Computed values

DFT (PBEsol) gives VZr₂CN₂ (I4mm) (remark: doubtful; without LO-TO splitting) a maximum zone-center phonon frequency (no LO-TO splitting) of 659 cm⁻¹.
DFT (PBEsol) gives NbW₃ (Pm3̄m) (remark: without LO-TO splitting) a maximum zone-center phonon frequency (no LO-TO splitting) of 227 cm⁻¹.
PET-OMAD-S (machine-learned potential) predicts that B1 titanium carbide (under biaxial strain of +0.8% in the (110) plane) (remark: without LO-TO splitting) has a maximum zone-center phonon frequency (no LO-TO splitting) of 518 cm⁻¹.
r2SCAN meta-GGA gives Zr2Ag (I4/mmm) (remark: without LO-TO splitting) a maximum zone-center phonon frequency (no LO-TO splitting) of 206 cm⁻¹.